Simulation summary

crystal	space group	theory	magnetic moment per atom [μB per atom]
Mg3SbP	R3m	r²SCAN+rVV10	0.0
Mn2Co3Ga	P63/mmc	DFT-r2SCAN	2.1